| crystal | space group | functional | mh* (harmonic average over directions) [m₀] |
|---|---|---|---|
| PdSnF6 | R-3m | r2SCAN | 1.755 |